{"compound": "Sc2InGaO6", "space_group": "R3", "method": "AM05", "me* [m_0]": 0.43}
{"compound": "Co7Ti", "space_group": "Fm-3m", "system": "-2.25% biaxial strain in the (001) plane, other dimensions held", "method": "DFT (r2SCAN)", "remark": "doubtful", "calculated electronic band gap [eV]": 0.00}
{"compound": "WTa3C4", "space_group": "Pm-3m", "method": "hybrid DFT (HSE06)", "atomic volume [Å3/atom]": 10.8}
{"compound": "Cr4V2C3N3", "space_group": "P3m1", "method": "hybrid DFT (HSE06)", "formation enthalpy [eV atom⁻¹]": -0.11}
{"compound": "NaLiWO4", "space_group": "I-4", "method": "LAK", "remark": "doubtful: it includes the strain energy of another functional's geometry", "formation enthalpy [eV atom⁻¹]": -2.38}
{"compound": "AgY5Se8", "space_group": "I-4", "system": "+2.25% shear strain between [001] and [100]", "method": "WC", "calculated electronic band gap [eV]": 1.50}
{"compound": "SnW2S6", "space_group": "P3m1", "system": "-1% biaxial strain in the (0001) plane", "method": "rSCAN", "remark": "doubtful: the gap is so narrow that the bands may be crossed or inverted", "calculated lowest direct band-gap energy E_dir [eV]": 1.423}
{"compound": "CdGaPTe", "space_group": "R3m", "method": "optB88-vdW", "atomic volume [Å3/atom]": 28.0}
{"compound": "In2Au", "space_group": "I4/mcm", "method": "revTPSS", "electronic density of states near the Fermi level (within about 0.2 eV) [states/eV per atom]": 0.385}
{"compound": "Cr2Se2ClI", "space_group": "Pmm2", "system": "+2% biaxial strain in the (001) plane", "method": "r²SCAN+rVV10", "net magnetic moment μ [μ_B/atom]": 1.00}
{"compound": "In4SiS4", "space_group": "Cc", "method": "PBE0", "calculated lowest direct band-gap energy E_dir [eV]": 1.618}
{"compound": "Sc2PSe", "space_group": "Pmmn", "method": "hybrid DFT (HSE06)", "electronic density of states near the Fermi level (within about 0.2 eV) [states/eV per atom]": 0.255}